Simulation summary

trigonal Zn3SSe2 (11-20) in P3m1, 6.0 Å slab
functional: DFT (PBE)
ionization potential (IP): 5.82 eV

ZnS, thin (10-10)-oriented layer, thickness ≈ 13 Å
functional: HSE06@PBE
ionization potential (IP): 6.84 eV